{"compound": "rhombohedral Ac3LaTe6", "space_group": "#167", "method": "r²SCAN+D4", "density ρ [g cm⁻³]": 7.18}
{"compound": "triclinic Fe2CuF6", "space_group": "#2", "method": "r²SCAN+U", "density ρ [g cm⁻³]": 4.52, "signed distance to the hull of all other phases (positive above) [meV atom⁻¹]": 97}
{"compound": "ordered spinel lithium ferrite", "observed": "density 4.75 g/cm³ (ordered structure, x-ray)", "method": "r²SCAN+U", "density ρ [g cm⁻³]": 4.74, "signed distance to the hull of all other phases (positive above) [meV atom⁻¹]": -16}
{"compound": "triclinic scandium tantalate", "space_group": "#2", "system": "NSP calculation", "method": "r2SCAN meta-GGA", "density ρ [g cm⁻³]": 7.36, "energy of cohesion [eV per atom]": 7.36}
{"compound": "monoclinic Mn2FeGeO8H", "space_group": "#6", "method": "r2SCAN meta-GGA", "density ρ [g cm⁻³]": 5.27, "energy of cohesion [eV per atom]": 4.85}
{"compound": "orthorhombic perovskite VScO3", "method": "r²SCAN+U", "density ρ [g cm⁻³]": 4.62, "signed distance to the hull of all other phases (positive above) [meV atom⁻¹]": 31}
{"compound": "cubic MnCs2Cl6", "space_group": "#225", "method": "GGA-PBE", "density ρ [g cm⁻³]": 3.05, "signed distance to the hull of all other phases (positive above) [meV atom⁻¹]": -95, "energy of cohesion [eV per atom]": 3.06}
{"compound": "triclinic RuAlCaBaO6", "space_group": "#1", "method": "r2SCAN meta-GGA", "density ρ [g cm⁻³]": 5.75, "signed distance to the hull of all other phases (positive above) [meV atom⁻¹]": 75, "energy of cohesion [eV per atom]": 5.63}
{"compound": "orthorhombic U2Si", "space_group": "#63", "method": "r2SCAN meta-GGA", "density ρ [g cm⁻³]": 14.04, "energy of cohesion [eV per atom]": 5.45, "electronic DOS g(EF) [per eV per atom]": 1.63}
{"compound": "Tb2TaB6", "space_group": "P6/mmm", "method": "GGA-PBE", "density ρ [g cm⁻³]": 9.46, "signed distance to the hull of all other phases (positive above) [meV atom⁻¹]": -12, "electronic DOS g(EF) [per eV per atom]": 0.23}
{"compound": "monoclinic yttrium monobromide", "space_group": "#11", "method": "r²SCAN+rVV10", "density ρ [g cm⁻³]": 4.85, "signed distance to the hull of all other phases (positive above) [meV atom⁻¹]": 32, "energy of cohesion [eV per atom]": 4.35, "electronic DOS g(EF) [per eV per atom]": 0.37}
{"compound": "orthorhombic TcCo2O4", "space_group": "#74", "method": "r²SCAN+U", "density ρ [g cm⁻³]": 5.94, "signed distance to the hull of all other phases (positive above) [meV atom⁻¹]": -22}
{"compound": "triclinic VTl2KO4", "space_group": "#2", "method": "r²SCAN+rVV10", "density ρ [g cm⁻³]": 6.11, "signed distance to the hull of all other phases (positive above) [meV atom⁻¹]": 2, "energy of cohesion [eV per atom]": 4.67}
{"compound": "monoclinic ScAuF8", "space_group": "#12", "method": "r²SCAN+rVV10", "density ρ [g cm⁻³]": 3.91, "signed distance to the hull of all other phases (positive above) [meV atom⁻¹]": 9, "energy of cohesion [eV per atom]": 3.80}
{"compound": "wurtzite-stannite Cu2HgGeS4", "space_group": "Pmn21", "observed": "density 5.5185 g/cm³ (high-temperature orthorhombic, calculated from X-ray cell)", "method": "r2SCAN meta-GGA", "density ρ [g cm⁻³]": 5.51, "signed distance to the hull of all other phases (positive above) [meV atom⁻¹]": 1, "energy of cohesion [eV per atom]": 3.37}
{"compound": "orthorhombic ScCuSrTe3", "space_group": "#63", "method": "r²SCAN+rVV10", "density ρ [g cm⁻³]": 5.83, "signed distance to the hull of all other phases (positive above) [meV atom⁻¹]": -10, "energy of cohesion [eV per atom]": 4.27}
{"compound": "orthorhombic iron oxychloride", "space_group": "#59", "observed": "density 3.606 g/cm³ (single crystal, X-ray density)", "method": "r2SCAN meta-GGA", "density ρ [g cm⁻³]": 3.52, "signed distance to the hull of all other phases (positive above) [meV atom⁻¹]": -2, "energy of cohesion [eV per atom]": 4.36}
{"compound": "triclinic C2H2NBr2", "space_group": "#2", "method": "r²SCAN+D4", "density ρ [g cm⁻³]": 2.86}
{"compound": "LaPt2Pb", "space_group": "P63/mmc", "method": "r2SCAN meta-GGA", "density ρ [g cm⁻³]": 13.38, "energy of cohesion [eV per atom]": 5.36, "electronic DOS g(EF) [per eV per atom]": 0.51}
{"compound": "rhombohedral MnNiYLaO6", "space_group": "#146", "method": "r2SCAN meta-GGA", "density ρ [g cm⁻³]": 6.48, "signed distance to the hull of all other phases (positive above) [meV atom⁻¹]": 40, "energy of cohesion [eV per atom]": 6.11}
{"compound": "monoclinic FeCa2N2", "space_group": "#12", "method": "GGA-PBE", "density ρ [g cm⁻³]": 3.48, "signed distance to the hull of all other phases (positive above) [meV atom⁻¹]": -1, "energy of cohesion [eV per atom]": 4.59}
{"compound": "monoclinic CuAsO4", "space_group": "#15", "method": "r2SCAN meta-GGA", "density ρ [g cm⁻³]": 4.73, "energy of cohesion [eV per atom]": 3.95}
{"compound": "cubic Ir4MgGd", "space_group": "#216", "method": "r2SCAN meta-GGA", "density ρ [g cm⁻³]": 15.25, "signed distance to the hull of all other phases (positive above) [meV atom⁻¹]": 24, "energy of cohesion [eV per atom]": 6.26, "electronic DOS g(EF) [per eV per atom]": 0.92}
{"compound": "rhombohedral calcium zirconate", "space_group": "#148", "observed": "CaZrO3 (perovskite type, Pnma): density 4.621 g/cm³ (X-ray cell volume)", "method": "r2SCAN meta-GGA", "density ρ [g cm⁻³]": 4.36, "energy of cohesion [eV per atom]": 6.84}
{"compound": "cubic Sn12Ir4La", "space_group": "#204", "method": "r2SCAN meta-GGA", "density ρ [g cm⁻³]": 9.25, "energy of cohesion [eV per atom]": 4.45, "electronic DOS g(EF) [per eV per atom]": 0.57}
{"compound": "rhombohedral MoRb3Cl6", "space_group": "#148", "method": "r²SCAN+U", "density ρ [g cm⁻³]": 2.87, "signed distance to the hull of all other phases (positive above) [meV atom⁻¹]": -3}
{"compound": "orthorhombic CuCsO2", "space_group": "#63", "method": "r²SCAN+rVV10", "density ρ [g cm⁻³]": 4.44, "signed distance to the hull of all other phases (positive above) [meV atom⁻¹]": -55, "energy of cohesion [eV per atom]": 3.82}
{"compound": "CrVO4-type iron vanadate", "observed": "FeVO4 (P-1): density 3650 kg/m³", "method": "r²SCAN+U", "density ρ [g cm⁻³]": 3.96, "signed distance to the hull of all other phases (positive above) [meV atom⁻¹]": -25}
{"compound": "CuBr", "space_group": "P6422", "observed": "CuBr (F-43m): density 5.05 g/cm³", "method": "rev-vdW-DF2", "density ρ [g cm⁻³]": 5.74, "electronic DOS g(EF) [per eV per atom]": 0.004}
{"compound": "trigonal Ti2Mg2C", "space_group": "#164", "method": "r2SCAN meta-GGA", "density ρ [g cm⁻³]": 3.11, "signed distance to the hull of all other phases (positive above) [meV atom⁻¹]": -4, "energy of cohesion [eV per atom]": 4.53, "electronic DOS g(EF) [per eV per atom]": 0.46}
{"compound": "tetragonal VScSi", "space_group": "#129", "method": "GGA-PBE", "density ρ [g cm⁻³]": 4.12, "energy of cohesion [eV per atom]": 5.33, "electronic DOS g(EF) [per eV per atom]": 0.85}
{"compound": "monoclinic Ti2CuRb2F12", "space_group": "#12", "method": "r²SCAN+U", "density ρ [g cm⁻³]": 3.39, "signed distance to the hull of all other phases (positive above) [meV atom⁻¹]": 42}